First-principles data

crystal, space group, system, theory, remark, E_vac − E_VBM [eV]
monoclinic CdGa₂SnO₆, "C2/c, no. 15", "(001) face, 11.1 Å slab", r2SCAN meta-GGA, -, 6.39
trigonal Li₂PdBr₆, "P3̄1m, no. 162", "isolated sheet, 3 monolayers", r2SCAN+D3(BJ), -, 7.35
rhombohedral InS, "R3̄m, no. 166", "isolated sheet, 4 monolayers", DFT-LDA, -, 6.09
monoclinic Al₂Te₃, "Cc, no. 9", "(010) face, 12.7 Å slab", rev-vdW-DF2, -, 5.24
scheelite-type CsTcO₄, "I4₁/a, no. 88", "(001) face, 13.9 Å slab", DFT (PBEsol), -, 7.39
monoclinic Sn₂InSbTe₅, "P2₁, no. 4", "isolated sheet, 2 monolayers", optPBE-vdW, -, 4.63
triclinic ScSe₂, "P1̄, no. 2", "isolated sheet, 2 monolayers", DFT-LDA, -, 6.27
rhombohedral BaNiF₆, "R3̄m, no. 166", "(112̄0) face, 3.7 Å slab", DFT (PBEsol), -, 8.03
RbTlAu2I4, I222, "(010) surface, 12.8 Å film", r2SCAN+rVV10, -, 6.04
α-ZrI₂, -, "isolated sheet, 4 monolayers", rVV10, -, 4.12
orthorhombic PbN₃Br, "Pnma, no. 62", "(010) face, 6.3 Å slab", HISS, -, 6.75
monoclinic Al₆AsSb₅, "C2, no. 5", "(100) face, 6.4 Å slab", PBEsol+D3, -, 5.06
triclinic Re₂SSe₃, "P1̄, no. 2", "isolated sheet, 2 monolayers", optB88-vdW, -, 5.42
orthorhombic LaPTe, "Pnma, no. 62", "(010) face, 8.0 Å slab", r2SCAN meta-GGA, -, 4.57
ThSe2Cl2, C2/m, "sheet, 1 layer", vdW-DF-cx, -, 6.02
orthorhombic Rb₂VCl₃F, "Immm, no. 71", "(100) face, 8.4 Å slab", HSE06 hybrid DFT, not the ground state, 4.03
tetragonal Li₂Cu₂TiS₄, "I4̄2m, no. 121", "(001) face, 5.6 Å slab", DFT (PBEsol), -, 3.74
tetragonal SrYSe₂F, "P4/nmm, no. 129", "(100) face, 8.1 Å slab", DFT (PBEsol), -, 4.70
monoclinic SrAgBiSe₃, "P2₁/m, no. 11", "(010) face, 8.4 Å slab", HLE17, -, 6.36
PuBr3-type NdBr₃, -, "isolated sheet, 1-layer-thick film", mTASK, -, 7.30
rhombohedral MgCd₂ZnS₄, "R3m, no. 160", "(112̄0) face, 4.0 Å slab", GAM, -, 6.09
orthorhombic Sc₂S₂BrI, "Pmm2, no. 25", "isolated sheet, 1-layer-thick film", r2SCAN+rVV10, doubtful, 6.50
hexagonal MgIn₂As₂, "P6₃/mmc, no. 194", "(112̄0) face, 8.1 Å slab", r2SCAN meta-GGA, -, 4.36
monoclinic KLiZnO₂, "C2/m, no. 12", "(110) face, 9.4 Å slab", HISS, -, 4.98